{"compound": "SiC", "space_group": "P6₃mc", "system": "As substituting for Si at the (0001) triple Shockley-type stacking fault, (5,3) in Zhdanov notation,, 4H structure, Zhdanov symbol written toward the silicon face, +1 charge state, energy zero at its cubic site in the bulk on the lower-energy side of the polar stacking fault", "method": "HSE06 on r²SCAN geometries (VASP)", "remark": "not checked against measurements; uncertain by about 0.01 eV from the potential step across the fault", "site energy (0.9 Å from the fault's middle towards the anion face, in cubic stacking) [eV]": 0.155, "site energy (1.6 Å from the fault's middle towards the cation face, in hexagonal stacking) [eV]": 0.198, "site energy (3.5 Å from the fault's middle towards the anion face, in cubic stacking) [eV]": 0.085}
{"compound": "reaction ScI* → Sc* + I* on Al/Sc-terminated Al3Sc(111) precovered with 13.8 Al per nm²", "system": "periodic surface cell of 1.16 square nanometres", "method": "rev-vdW-DF2", "remark": "this method missed its lab check on clean surfaces' barriers; the saddle has no imaginary mode on a rigid slab; the clean surface's value is doubtful", "energy of the transition state less that on the clean surface, both relative to the gas [eV]": 0.65}
{"compound": "HfO2", "space_group": "Pca21", "system": "Si on Hf's site next to a vacancy of O, in its lowest form at each charge", "method": "hybrid DFT (HSE06)", "remark": "not checked against measurements", "relaxation volume (charge 0) [Å³]": 1.1, "slope of the formation energy with tensile biaxial strain in the (001) plane (charge 0) [meV/%]": 19, "slope of the formation energy with tensile strain under uniaxial stress along [100] (charge 0) [meV/%]": -36}
{"compound": "gas-phase reaction Mo(O)Et4 → Mo(O)Et3 + Et", "method": "a collision-limit estimate on ωB97M-V//PBE0-D3(BJ)", "remark": "not checked against measurements", "log10 of an upper bound on the high-pressure rate constant in s⁻¹ (200 °C)": 7.6, "log10 of an upper bound on the high-pressure rate constant in s⁻¹ (300 °C)": 10.0, "log10 of an upper bound on the high-pressure rate constant in s⁻¹ (400 °C)": 11.6}
{"compound": "bare Cu(111) surface", "system": "F atom (bonded to Ge) of intact adsorbed GeF4, surface coverage 1.14 nm⁻²", "method": "RPBE ΔSCF on r²SCAN+rVV10 geometries", "remark": "not checked against measurements; at best metastable, as a reacted form is lower", "core-level F 1s binding-energy shift (relative to F bonded to Ge in gaseous GeF4, after adding the adsorbate-free surface's work function) [eV]": -5.05}
{"compound": "Na interstitial defect in hydrogenated amorphous silicon nitride with excess Si (SiN:H, 13 at.% H)", "system": "charge state +1, averaged over cells", "method": "DFT (r2SCAN)", "remark": "the glass is a bond-switching model", "net spin moment (at the start of migration) [μB]": 0, "distance from Na to its nearest atom (at the start of migration) [Å]": 2.22, "strain energy of the glass (at the start of migration) [eV]": 0.32}
{"compound": "AlTiN₂", "space_group": "I4₁/amd", "system": "vacancy-assisted Ni migration, ordered-alloy cell, substitutional defect at N as a complex with a N monovacancy", "method": "DFT (r2SCAN)", "remark": "not checked against measurements; activation energies built on it missed their lab check", "migration barrier (in all three dimensions) [eV]": 3.69, "top of the highest hop in which the guest moves (above the lowest guest-vacancy pair) [eV]": 1.36}
{"compound": "CoSi2", "system": "B step (close-packed, with a triangular microfacet) on the (111) surface, fluorite structure, unreconstructed, terrace ending in a whole Si-Co-Si layer, one layer high, from the vicinal (331) surface with terraces 7.6 Å wide, lowest-energy edge termination in PBEsol at midway chemical potentials, whose least coordinated atom is Co with 6 neighbours, stoichiometric", "method": "RPBE on rescaled PBEsol geometries", "remark": "such dipoles came out smaller than the few measured ones", "step dipole moment per period (positive if it lowers the work function) [D]": 0.166}